Computed values

NiLaBN [#129], r2SCAN structure
functional: HSE06 + Boltzmann transport with a constant mean free path
remark: the same calculation in r2SCAN missed its lab check
initial slope dρ_H/dB of the ordinary Hall resistivity for B ∥ a at 295 K (negative if electron-like): -2.27 ×10⁻¹⁰ m³/C
ordinary part of the weak-field Hall coefficient at 295 K for H//c (RH < 0 if electron-like): -0.047 ×10⁻¹⁰ m³/C
direction-averaged ordinary low-field Hall coefficient RH at 295 K (negative for electrons): -1.53 ×10⁻¹⁰ m³/C

GaSrGe [#194], r2SCAN structure
functional: HSE06 + Boltzmann transport with a constant mean free path
remark: the same calculation in r2SCAN missed its lab check; the mean Hall coefficient's sign depends on the scattering that is assumed
initial slope dρ_H/dB of the ordinary Hall resistivity for B ∥ a at 295 K (negative if electron-like): -1.23 ×10⁻¹⁰ m³/C
ordinary part of the weak-field Hall coefficient at 295 K for H//c (RH < 0 if electron-like): 2.46 ×10⁻¹⁰ m³/C
direction-averaged ordinary low-field Hall coefficient RH at 295 K (negative for electrons): 0.001 ×10⁻¹⁰ m³/C

ZrGe2 [#63], r2SCAN structure, axes c < a < b
functional: r2SCAN + Boltzmann transport with a constant mean free path
remark: this method missed its lab check; so anisotropic that a polycrystal's value can lie far from the mean
initial slope dρ_H/dB of the ordinary Hall resistivity for B ∥ a at 295 K (negative if electron-like): -31.0 ×10⁻¹⁰ m³/C
low-field Hall coefficient R0 for H ∥ b at T = 295 K: -6.50 ×10⁻¹⁰ m³/C
ordinary part of the weak-field Hall coefficient at 295 K for H//c (RH < 0 if electron-like): -31.3 ×10⁻¹⁰ m³/C
direction-averaged ordinary low-field Hall coefficient RH at 295 K (negative for electrons): -22.9 ×10⁻¹⁰ m³/C

Laves phase Bi2Cs [#227], r2SCAN structure
functional: r2SCAN + SOC + Boltzmann transport with a constant mean free path
remark: the same calculation in r2SCAN missed its lab check; without dispersion, so weakly bound layers or chains may lie too far apart
ordinary low-field Hall coefficient RH at 295 K (negative for electrons): -3.49 ×10⁻¹⁰ m³/C

NiHf2P [#11], r2SCAN structure, axes b < a < c
functional: LAK + Boltzmann transport with a constant relaxation time
remark: the same calculation in r2SCAN missed its lab check on Hall coefficients for a constant mean free path; a component's sign depends on the scattering that is assumed; so anisotropic that a polycrystal's value can lie far from the mean
direction-averaged ordinary low-field Hall coefficient RH at 295 K (negative for electrons): 4.22 ×10⁻¹⁰ m³/C

Pt3Si [Pnma], r2SCAN structure, axes c < a < b
functional: r2SCAN + Boltzmann transport with a constant relaxation time
remark: this method missed its lab check on Hall coefficients for a constant mean free path; a component's sign depends on the scattering that is assumed
initial slope dρ_H/dB of the ordinary Hall resistivity for B ∥ a at 295 K (negative if electron-like): 9.74 ×10⁻¹⁰ m³/C
low-field Hall coefficient R0 for H ∥ b at T = 295 K: 1.69 ×10⁻¹⁰ m³/C
ordinary part of the weak-field Hall coefficient at 295 K for H//c (RH < 0 if electron-like): 12.1 ×10⁻¹⁰ m³/C
direction-averaged ordinary low-field Hall coefficient RH at 295 K (negative for electrons): 7.84 ×10⁻¹⁰ m³/C

IrLi [#187], r2SCAN structure
functional: HSE06 + Boltzmann transport with a constant mean free path
remark: the same calculation in r2SCAN missed its lab check; so anisotropic that a polycrystal's value can lie far from the mean; numerically unsure, as it hardly conducts in one direction
initial slope dρ_H/dB of the ordinary Hall resistivity for B ∥ a at 295 K (negative if electron-like): 3.81 ×10⁻¹⁰ m³/C
ordinary part of the weak-field Hall coefficient at 295 K for H//c (RH < 0 if electron-like): 1.23 ×10⁻¹⁰ m³/C
direction-averaged ordinary low-field Hall coefficient RH at 295 K (negative for electrons): 2.95 ×10⁻¹⁰ m³/C

W2N [I41/amd], r2SCAN structure
functional: r2SCAN + SOC + Boltzmann transport with a constant relaxation time
remark: the same calculation in r2SCAN missed its lab check on Hall coefficients for a constant mean free path; the lattice has imaginary phonons at 295 K in one or more functionals
initial slope dρ_H/dB of the ordinary Hall resistivity for B ∥ a at 295 K (negative if electron-like): -2.11 ×10⁻¹⁰ m³/C
ordinary part of the weak-field Hall coefficient at 295 K for H//c (RH < 0 if electron-like): -1.81 ×10⁻¹⁰ m³/C
direction-averaged ordinary low-field Hall coefficient RH at 295 K (negative for electrons): -2.01 ×10⁻¹⁰ m³/C

Ru2CaAs2 [#139], r2SCAN structure
functional: r2SCAN + Boltzmann transport with a constant mean free path
remark: this method missed its lab check; the bands' parts of the mean Hall coefficient nearly cancel, so unequal scattering could change even its sign
initial slope dρ_H/dB of the ordinary Hall resistivity for B ∥ a at 295 K (negative if electron-like): 2.57 ×10⁻¹⁰ m³/C
ordinary part of the weak-field Hall coefficient at 295 K for H//c (RH < 0 if electron-like): -4.45 ×10⁻¹⁰ m³/C
direction-averaged ordinary low-field Hall coefficient RH at 295 K (negative for electrons): 0.233 ×10⁻¹⁰ m³/C

η-AuSn4 [Ccce], r2SCAN structure, axes c < a < b
functional: r2SCAN + Boltzmann transport with a constant relaxation time
remark: this method missed its lab check on Hall coefficients for a constant mean free path
initial slope dρ_H/dB of the ordinary Hall resistivity for B ∥ a at 295 K (negative if electron-like): 1.28 ×10⁻¹⁰ m³/C
low-field Hall coefficient R0 for H ∥ b at T = 295 K: -1.45 ×10⁻¹⁰ m³/C
ordinary part of the weak-field Hall coefficient at 295 K for H//c (RH < 0 if electron-like): -0.489 ×10⁻¹⁰ m³/C
direction-averaged ordinary low-field Hall coefficient RH at 295 K (negative for electrons): -0.219 ×10⁻¹⁰ m³/C

PtLuP [#187], r2SCAN structure
functional: PBEsol + Boltzmann transport with a constant relaxation time
remark: the same calculation in r2SCAN missed its lab check on Hall coefficients for a constant mean free path; the lattice has imaginary phonons at 295 K in one or more functionals; a component's sign depends on the scattering that is assumed
initial slope dρ_H/dB of the ordinary Hall resistivity for B ∥ a at 295 K (negative if electron-like): 0.423 ×10⁻¹⁰ m³/C
ordinary part of the weak-field Hall coefficient at 295 K for H//c (RH < 0 if electron-like): 11.7 ×10⁻¹⁰ m³/C
direction-averaged ordinary low-field Hall coefficient RH at 295 K (negative for electrons): 4.19 ×10⁻¹⁰ m³/C

rock-salt ScAs [Fm-3m], r2SCAN structure
functional: LAK + Boltzmann transport with a constant mean free path
remark: the same calculation in r2SCAN missed its lab check; the mean Hall coefficient's sign depends on the scattering that is assumed
ordinary low-field Hall coefficient RH at 295 K (negative for electrons): -6.96 ×10⁻¹⁰ m³/C

ThCr2Si2-type Pd2SrSb2, r2SCAN structure
functional: LAK + Boltzmann transport with a constant mean free path
remark: the same calculation in r2SCAN missed its lab check
initial slope dρ_H/dB of the ordinary Hall resistivity for B ∥ a at 295 K (negative if electron-like): 1.01 ×10⁻¹⁰ m³/C
ordinary part of the weak-field Hall coefficient at 295 K for H//c (RH < 0 if electron-like): -0.751 ×10⁻¹⁰ m³/C
direction-averaged ordinary low-field Hall coefficient RH at 295 K (negative for electrons): 0.420 ×10⁻¹⁰ m³/C

Rh3P2 [#115], r2SCAN structure
functional: LAK + Boltzmann transport with a constant relaxation time
remark: the same calculation in r2SCAN missed its lab check on Hall coefficients for a constant mean free path; the lattice has imaginary phonons at 295 K in one or more functionals
initial slope dρ_H/dB of the ordinary Hall resistivity for B ∥ a at 295 K (negative if electron-like): 1.02 ×10⁻¹⁰ m³/C
ordinary part of the weak-field Hall coefficient at 295 K for H//c (RH < 0 if electron-like): -1.15 ×10⁻¹⁰ m³/C
direction-averaged ordinary low-field Hall coefficient RH at 295 K (negative for electrons): 0.296 ×10⁻¹⁰ m³/C

PtNbSi [#62], r2SCAN structure, axes b < a < c
functional: r2SCAN + Boltzmann transport with a constant relaxation time
remark: this method missed its lab check on Hall coefficients for a constant mean free path
initial slope dρ_H/dB of the ordinary Hall resistivity for B ∥ a at 295 K (negative if electron-like): -2.78 ×10⁻¹⁰ m³/C
low-field Hall coefficient R0 for H ∥ b at T = 295 K: -6.62 ×10⁻¹⁰ m³/C
ordinary part of the weak-field Hall coefficient at 295 K for H//c (RH < 0 if electron-like): 1.97 ×10⁻¹⁰ m³/C
direction-averaged ordinary low-field Hall coefficient RH at 295 K (negative for electrons): -2.47 ×10⁻¹⁰ m³/C

Cu4Sc3Si4 [#71], r2SCAN structure, axes a < b < c
functional: HSE06 + Boltzmann transport with a constant mean free path
remark: the same calculation in r2SCAN missed its lab check; a component's sign depends on the scattering that is assumed; so anisotropic that a polycrystal's value can lie far from the mean
initial slope dρ_H/dB of the ordinary Hall resistivity for B ∥ a at 295 K (negative if electron-like): 8.14 ×10⁻¹⁰ m³/C
low-field Hall coefficient R0 for H ∥ b at T = 295 K: 4.58 ×10⁻¹⁰ m³/C
ordinary part of the weak-field Hall coefficient at 295 K for H//c (RH < 0 if electron-like): 11.7 ×10⁻¹⁰ m³/C
direction-averaged ordinary low-field Hall coefficient RH at 295 K (negative for electrons): 8.13 ×10⁻¹⁰ m³/C